optPBE-vdW gives PdCo4(10-11) surface (space group R-3m, no. 166) (6.6 Å film) a work function Φ of 4.85 eV.

vdW-DF-cx predicts that Ga substituting for Ni (site 3 of 3) in Pt2PdNi3 (space group C2) (1 in 18) has a density of states N(E) averaged over approximately EF ± 0.4 eV of 1.482 states/eV per atom, a spin polarisation in the vicinity of the Fermi level of -41.20 %, a M_tot per cell of 14.93 μB and a largest on-site spin moment of 0.741 μB.

PET-OMat-S (machine-learned potential) gives PtRh4Ti5(101) surface (space group P4/mmm, no. 123) (5.7 Å film) a γ_surf of 2.05 J/m2.

mBEEF predicts that Y4As3Sb (space group Cmmm) has a density of states N(E) averaged over approximately EF ± 0.4 eV of 0.093 states/eV per atom.

DFT-r2SCAN gives PdPt4Fe5(110) surface (space group P4/mmm, no. 123) (3.8 Å film) a net magnetic moment μ of 1.89 μ_B/atom.

PBEsol+DMFT predicts that Co at the Pt position (Co_Pt) (site 3 of 5) in Pt12CrMg3 (space group P4/mmm, no. 123) (1 in 24) has a largest paramagnetic-state d-shell local moment at long times of 3.491 μB and a maximum instantaneous local moment of a d shell of 3.741 μB.

DFT-PBEsol gives a neutral Au vacancy (V_Au) in AlAuS2 (space group R-3m, no. 166) (64-atom cell, from the pure elements) an E_f of 0.96 eV.

DFT (LDA) predicts that a 2D sheet of Zr3Se4Te2 (remark: doubtful: the k-mesh, or the interpolation on it, may be too coarse) has a work function Φ of 5.35 eV.

DFT-HSE06 predicts that Se substituting for As (next to 4 In) in In4Ga3As3Sb4 (space group P1) (1 in 6) (remark: doubtful: it includes the strain energy of another functional's geometry) has a substitution energy of 0.17 eV.

rev-vdW-DF2 predicts that SnAuBa(11-20) surface (space group P63/mmc, no. 194) (9.4 Å film) has a work function Φ of 3.64 eV.

DFT-HSE06 predicts that Si substituting for Sn in chalcopyrite ZnSnAs2 (space group I-42d) (1 in 8) has a unit-cell edge length a of 5.858 Å, a unit-cell edge length c of 11.66 Å, an avg. dopant–NN distance (4 neighbors) of 2.399 Å and a lattice volume change on a per-atom basis of -1.975 %.

mTASK predicts that GaRu4Ta2Zr (space group C2/m, no. 12) has a density of states N(E) averaged over approximately EF ± 0.4 eV of 0.570 states/eV per atom.

SevenNet-0 (machine-learned potential) gives TiSb4 (space group Cmmm, no. 65) a Debye temperature ΘD from the average sound velocity of 148.1 K.

DFT (LDA) gives iridium diphosphide (space group P21/c, no. 14) an optical transition energy (median) of 4.205 eV.

SevenNet-0 (machine-learned potential) predicts that Ru at the Rh position (Ru_Rh) in RhCaGe2 (space group C2/m, no. 12) (1 in 8) has a substitution energy of 0.79 eV.

PET-OMat-S (machine-learned potential) gives Sc2GeN (space group P63/mmc, no. 194) an atomic volume of 15.6 Å³ per atom.

DFT-PBEsol predicts that a neutral Ca vacancy (V_Ca) (14-fold site) in Bi2Ca4O (space group I4/mmm, no. 139) (35-atom cell, from the pure elements) has an E_f of 3.22 eV.

DFT-HSE06 predicts that Sn2Zn2La3(100) surface (space group Immm, no. 71) (8.9 Å film) has a calculated band-gap energy of 0.00 eV.

DFT-r2SCAN gives Ga2AsSb(100) surface (space group Pmn21, no. 31) (10.4 Å film) an EA of 4.00 eV.

mBEEF predicts that Mn at the Fe position (Mn_Fe) in FeLiSi2O6 pyroxene (space group C2/c, no. 15) (1 in 4) (remark: not the ground state) has a M_tot per cell of 19 μB and a largest on-site spin moment of 4.192 μB.

PBEsol+D3(BJ) gives a neutral Al-on-As antisite defect (Al_As) in Al3GaP2As2 (space group P-4m2, no. 115) (32-atom cell) (remark: doubtful: the moment doesn't fit the electron count, so bands are partly filled on this k-mesh) a calculated energy gap between occupied and unoccupied states of 0.000 eV.

mBEEF gives a neutral Zr vacancy (V_Zr) in a sheet of ZrHf2S4Se2 (36-atom cell) (remark: doubtful: the moment doesn't fit the electron count, so bands are partly filled on this k-mesh) a calculated widest gap in the density of states around EF of 1.205 eV and a calculated energy gap between occupied and unoccupied states of 0.000 eV.

DFT-HSE06 predicts that In at the Sn position (In_Sn) (site 1 of 3) in Sn6Nb6Ca (space group P6/mmm, no. 191) (1 in 12) has a substitution energy of 0.73 eV.

vdW-DF3-opt1 gives P substituting for Se (next to 3 Mg and 3 Pb) in MgPbSe2 (space group C2/m) (1 in 16) (remark: doubtful: it includes the strain energy of another functional's geometry) a substitution energy of 1.82 eV.